## GeMg2O6Ti in R3, biaxial ε∥ = -1.6%, (10-10) plane
MACE-MPA-0 (machine-learned potential) results
E_strained − E_unstrained: 4.918 meV per atom
mean in-plane stress σ∥ (positive = tensile): -4.849 GPa

## ordered Ga1.5Al0.5O3 in Cm, biaxial ε∥ = -0.5%, (010) plane
PBEsol results
E_strained − E_unstrained: 0.716 meV per atom
mean in-plane stress σ∥ (positive = tensile): -1.925 GPa

## InN, under +3.6% shear between [0001] and [1-100]
LDA results
E_strained − E_unstrained: 3.034 meV per atom
shear component of the stress tensor: 1.776 GPa

## Ba2ZrTiS6 in P-3m1, -2.4% biaxial strain in the (11-20) plane
PET-OMat-S (machine-learned potential) results
E_strained − E_unstrained: 7.184 meV per atom
mean in-plane stress σ∥ (positive = tensile): -1.993 GPa

## CuGaW2O8 in C2/c, +2% biaxial strain in the (100) plane, other dimensions held
r²SCAN results
E_strained − E_unstrained: 9.648 meV per atom
mean in-plane stress σ∥ (positive = tensile): 7.254 GPa

## CSi in R-3m, +0.8% [11-20] uniaxial strain
GFN1-xTB (tight binding) results
E_strained − E_unstrained: 0.749 meV per atom
applied uniaxial stress (σ > 0 for tension): 2.580 GPa

## PdS2 in Pbca, biaxial ε∥ = -1.6%, (001) plane
vdW-DF-C09 results
E_strained − E_unstrained: 2.116 meV per atom
mean in-plane stress σ∥ (positive = tensile): -1.285 GPa

## brookite TiO2 in Pbca, -1.5% uniaxial strain along [010]
GFN1-xTB (tight binding) results
E_strained − E_unstrained: 1.252 meV per atom
applied uniaxial stress (σ > 0 for tension): -2.762 GPa

## ordered NbWS3.5Se0.5 in Pm, -2.4% [100] uniaxial strain
PBE+D3(BJ) results
E_strained − E_unstrained: 6.253 meV per atom
applied uniaxial stress (σ > 0 for tension): -4.605 GPa

## CoFe5Ni4 in P2/m, biaxial ε∥ = -0.5%, (001) plane
MEAM (force field) results
E_strained − E_unstrained: 0.615 meV per atom
mean in-plane stress σ∥ (positive = tensile): -1.727 GPa

## PbHg2ZnTe4 in Pmm2, +1% biaxial strain in the (001) plane
PBE results
E_strained − E_unstrained: 0.621 meV per atom
mean in-plane stress σ∥ (positive = tensile): 0.257 GPa

## NaO4Zn in P2/m, -0.75% [010] uniaxial strain
PET-OMat-S (machine-learned potential) results
E_strained − E_unstrained: 0.180 meV per atom
applied uniaxial stress (σ > 0 for tension): -0.658 GPa

## Tl8C4Te2SeS in R3m, +2% biaxial strain in the (11-20) plane, other dimensions held
r²SCAN results
remark: doubtful
E_strained − E_unstrained: 5.889 meV per atom

## Co5Fe2 in I4/mmm, biaxial ε∥ = -1.5%, (001) plane
r²SCAN results
remark: doubtful
E_strained − E_unstrained: 3.508 meV per atom
mean in-plane stress σ∥ (positive = tensile): -3.221 GPa

## GaAl7As8 in P-4m2, +2% biaxial strain in the (001) plane
PBE results
E_strained − E_unstrained: 6.002 meV per atom
mean in-plane stress σ∥ (positive = tensile): 2.003 GPa

## MnP-type FeAs in Pnma, -0.8% biaxial strain in the (001) plane
MACE-MPA-0 (machine-learned potential) results
E_strained − E_unstrained: 1.394 meV per atom
mean in-plane stress σ∥ (positive = tensile): -2.185 GPa